Calculated properties

compound  symmetry  system  theory  result
tetragonal YNbO4  I41/amd  +4.5% shear strain between [100] and [001]  DFT-r2SCAN  E_strain 3.027 meV per atom; τ 1.458 GPa
CuAgGeS2Te  Cm  -1.5% biaxial strain in the (010) plane  PET-MAD-S 1.6 (machine-learned potential)  E_strain 3.449 meV per atom; mean in-plane stress σ∥ (positive = tensile) -1.586 GPa